{"formula": "AlMeCl2 adsorbed on bare Cu(111)", "case": "non-dissociative adsorption, θ = 1.14 nm⁻²", "xc": "r2SCAN+rVV10", "deformation energy of the substrate [eV]": 0.06, "adsorbate contribution to the deformation energy [eV]": 1.00, "adsorbate-surface interaction energy relative to the deformed fragments [eV]": -2.58, "adsorption energy contribution from nonlocal vdW correlation [eV]": -0.48}
{"formula": "α-quartz SiO2(0001) with 9.7 geminal silanols per nm², then modified (OH replaced by F: 6.3 per nm²)", "case": "recoil ejection of SiF2 from the surface, kick along the outward normal to the group SiF2 as a whole, which has 2 Si-O bonds to the surface and whose Si lies 1.28 Å below the highest atom, 1.44 nm² cell at 0 K, one trajectory after a recoil of 17.77 eV", "xc": "r2SCAN molecular dynamics", "remark": "may be off, as the trajectory didn't conserve energy well", "magnetization integrated over the atomic spheres of the SiF2 at 7.51 fs [μB]": 0.00, "magnetization integrated over the atomic spheres of the SiF2 at 16.49 fs [μB]": 0.00, "magnetization integrated over the atomic spheres of the SiF2 at 26.23 fs [μB]": 0.00, "magnetization integrated over the atomic spheres of the SiF2 at 42.73 fs [μB]": 0.00, "magnetization integrated over the atomic spheres of the SiF2 at 84.73 fs [μB]": 0.00, "magnetization integrated over the atomic spheres of the SiF2 at 200.23 fs [μB]": 0.00}
{"formula": "single Co adatom on Al-substituted Ru(0001) (Al in 1/4 of the top layer)", "xc": "transition-state theory on PBEsol", "remark": "not checked against measurements; the added element's arrangement is assumed", "hopping rate per path in the easiest direction at 25 °C [s⁻¹]": 41, "hopping rate per path in the easiest direction at 100 °C [s⁻¹]": 6400, "hopping rate per path in the easiest direction at 250 °C [s⁻¹]": 2e+06, "hopping rate per path in the easiest direction at 400 °C [s⁻¹]": 4.9e+07}
{"formula": "sinoite (disilicon dinitride oxide)", "case": "silicon-site copper, charge 0, spin 3/2, about C1 symmetry, nucleus: Cu with 1 O at 1.81 Å and 3 N at 1.87 to 1.89 Å, part of the defect and with the most spin", "xc": "r2SCAN on HSE06 geometries", "Voronoi spin population of the atom [electrons]": 0.935}
{"formula": "surface reaction CCCCC(a) → CCC(a) + C2(a) on Si-terminated MnP-structured RhSi(011) (axes b < a < c)", "xc": "rev-vdW-DF2", "remark": "a much lower path may exist", "breaking C–C bond length in the transition state [Å]": 2.02, "transition-state imaginary-mode wavenumber with immobile slab atoms, sign dropped [cm⁻¹]": 429, "net Bader charge of the adsorbate at the transition state [e]": -2.62, "ZPE correction to the forward barrier [eV]": -0.08}
{"formula": "Cu–I pair (neutral atoms, isolated)", "case": "classical trajectories on the repulsive branch of the lowest potential curve found, at the stated c.m. energy", "xc": "scalar-relativistic LDA", "remark": "not checked against measurements", "MTCS at 100 eV [Å²]": 4.27, "MTCS at 300 eV [Å²]": 2.79, "MTCS at 1000 eV [Å²]": 1.57, "MTCS at 3000 eV [Å²]": 0.830}
{"formula": "the gas-phase reaction Sb(OEt)3 → Sb(OEt)2 + OEt", "xc": "a collision-limit estimate on r2SCAN-D4//PBE0-D3(BJ)", "remark": "not checked against measurements", "log10 of an upper bound on the high-pressure rate constant in s⁻¹ at 200 °C": -13.2, "log10 of an upper bound on the high-pressure rate constant in s⁻¹ at 300 °C": -7.4, "log10 of an upper bound on the high-pressure rate constant in s⁻¹ at 400 °C": -3.3}
{"formula": "β-trisilicon tetranitride", "case": "silicon-site germanium next to hydrogen in an interstitial position, charge 0, spin 1/2, about Cs symmetry, nucleus: H with 1 N at 1.00 Å, part of the defect, 2.36 Å from the atom with the most spin", "xc": "HSE06", "remark": "this charge is never the stable one", "¹H A-tensor principal component of least magnitude [MHz]": -1.04, "¹H A-tensor principal component of second-largest magnitude [MHz]": -1.64, "¹H HFC A_zz (principal value of largest magnitude) [MHz]": 3.40}
{"formula": "non-crystalline In–Ga–Zn oxide with [In]:[Ga]:[Zn] = 3:1:2", "case": "O atom (bonded to 1 In and 2 Zn; 3.86 Å from the defect) at interstitial H (charge -1; as H on metal; nearest metals In at 1.8 Å, Ga at 2.2 Å, Zn at 2.3 Å, In at 3.1 Å and In at 3.3 Å)", "xc": "HSE06 on r2SCAN geometries", "remark": "such values missed their lab check; a learned potential made the glass; usually not the lowest form at this charge", "¹⁷O quadrupolar coupling constant C_Q [MHz]": 3.21}
{"formula": "gas-phase dissociative ionization e⁻ + ScH(NHMe)2 → ScH(NHMe) + NHMe⁺ (rearranged) + 2 e⁻", "xc": "r2SCAN-D4//ωB97X-D3(BJ)", "remark": "not checked against measurements", "thermochemical threshold E_th(0 K) [eV]": 10.12}
{"formula": "OH-covered a-Ta2O5 with 4.7 OH nm⁻²", "case": "reaction O-H* + Zr(NMe2)4 → O-Zr(NMe2)3* + HNMe2 (first ligand exchange), in-plane supercell area 1.27 nm²", "xc": "r2SCAN+rVV10", "remark": "not checked against measurements; one patch of a glass that a learned potential made; other bonds change too", "net reaction energy including product desorption, from separated reactants to separated products [eV]": -1.78, "ΔE_des of the gaseous product [eV]": 0.41}
{"formula": "gas-phase reaction SiF3(NEtMe) → SiF3(NHMe) + C2H4", "xc": "r2SCAN-D4//PBE0-D3(BJ)", "remark": "not checked against measurements", "molar enthalpy of reaction, Δ_rH_m, at 298 K [kJ/mol]": 81.9}
{"formula": "non-crystalline In–Ga–Zn oxide with [In]:[Ga]:[Zn] = 2:1:1", "case": "In atom (bonded to 6 O; 3.67 Å from the defect) at an O vacancy holding one H (charge +1; as H on metal; the missing O was bonded to 1 In, 1 Ga and 1 Zn; nearest metals Ga at 1.7 Å, Zn at 2.1 Å, In at 2.1 Å, In at 3.6 Å and In at 3.8 Å)", "xc": "r2SCAN", "remark": "such values missed their lab check, which had only other elements; a learned potential made the glass", "¹¹⁵In NMR quadrupolar coupling parameter C_Q [MHz]": -111, "electric field gradient asymmetry parameter": 0.82}
{"formula": "gaseous RuOI2", "case": "name: diiodooxoruthenium", "xc": "ωB97M-V//ωB97X-D3(BJ)", "remark": "not checked against measurements; a ground state's spin is unsure; probably a little low, as the bonds to iodine come out too short", "vertical electron affinity (VEA) [eV]": 3.01}
{"formula": "amorphous In-Ga-Zn oxide (In:Ga:Zn = 4:1:1)", "case": "O atom (bonded to 2 In and 2 Ga at 1.95 to 2.28 Å), defect-free, quenched sample 1", "xc": "HSE06 on r2SCAN geometries", "remark": "such values missed their lab check; a learned potential made the glass", "¹⁷O quadrupolar coupling constant C_Q [MHz]": 1.91}
{"formula": "the reaction cyclo[C(CH2CH3)CH2CH2CH2CH2CH2]* → cyclo[C(CH2CH3)CH2CH2CH2CH2CH]* + H* on Mo(110)", "xc": "harmonic transition-state theory on rev-vdW-DF2", "remark": "this method missed its lab check on barriers", "log10(k_f/s⁻¹) at 200 °C": 12.2, "log10(k_f/s⁻¹) at 300 °C": 12.4, "log10(k_f/s⁻¹) at 400 °C": 12.6, "log10 of the reverse rate constant in s⁻¹ at 300 °C, per site at unit coverages": 4.7}